{"formula": "MgCdZn2Si2O8", "sg": "#6", "xc": "DFT (PBEsol)", "atomic volume [Å3/atom]": 9.5}
{"formula": "Ag2TiTe3", "sg": "#36", "xc": "HSE06 hybrid DFT", "atomic volume [Å3/atom]": 31.8}
{"formula": "PbTi2SnO6", "sg": "#38", "xc": "DFT (PBEsol)", "atomic volume [Å3/atom]": 13.0}
{"formula": "TaMn2Cr3", "sg": "#38", "xc": "PET-OMat-S (machine-learned potential)", "atomic volume [Å3/atom]": 12.5}
{"formula": "Ba3Sr3BiSb2Cl3", "sg": "#8", "xc": "r2SCAN meta-GGA", "atomic volume [Å3/atom]": 37.9}
{"formula": "Mg2GeSiAs4", "sg": "I-4", "xc": "r2SCAN meta-GGA", "atomic volume [Å3/atom]": 24.1}
{"formula": "RhPdZnAl", "sg": "#99", "xc": "PET-MAD-S 1.6 (machine-learned potential)", "atomic volume [Å3/atom]": 13.7}
{"formula": "Ta12RhAuSb2", "sg": "#25", "xc": "HSE06 hybrid DFT", "atomic volume [Å3/atom]": 17.8}
{"formula": "SrNa2Se2", "sg": "#164", "xc": "r2SCAN meta-GGA", "atomic volume [Å3/atom]": 27.7}
{"formula": "Ba2Sr2PbTe5", "sg": "#38", "xc": "PET-MAD-S 1.6 (machine-learned potential)", "atomic volume [Å3/atom]": 39.5}
{"formula": "Ni8Au3", "sg": "C2/m", "xc": "DFT (PBEsol)", "atomic volume [Å3/atom]": 12.2}
{"formula": "HfZrSeO5", "sg": "#6", "xc": "rev-vdW-DF2", "atomic volume [Å3/atom]": 13.4}
{"formula": "MgPb2Sn2Te5", "sg": "#8", "xc": "PET-OMAD-S (machine-learned potential)", "atomic volume [Å3/atom]": 30.9}
{"formula": "Yb2PdPt5", "sg": "I4/mmm", "xc": "DFT (PBEsol)", "atomic volume [Å3/atom]": 16.5}
{"formula": "CaPdAuGa2", "sg": "#129", "xc": "DFT (PBEsol)", "atomic volume [Å3/atom]": 19.0}
{"formula": "Be3ZnCd2Se3Te3", "sg": "P31m", "xc": "PET-MAD-S 1.6+D3(BJ) (machine-learned potential)", "atomic volume [Å3/atom]": 24.1}